Calculated properties

| crystal | space group | theory | shear modulus G [GPa] | Young's modulus [GPa] |
|---|---|---|---|---|
| Li2SrTiSe4 | No. 121 | r2SCAN meta-GGA | 14 | 38 |